Computed values

PBEsol run on cation-deficient wurtzite Al₀.₇₅Sc₀.₂₅N with 2.08% of cation sites vacant to compensate Si on 6.25% of cation sites, (0001) film, -2% biaxial strain, Al₃₂Sc₁₂Si₃N₄₈ SQS cell, homogeneous polarization switching via the h-BN-like structure (remark: the same calculation in r2SCAN+rVV10 missed its lab check; real films switch at far lower fields) finished: E_c,int from the path's maximum slope, forward direction = 31.5 MV/cm, intrinsic E_c from the steepest slope of the path (backward) = 32.6 MV/cm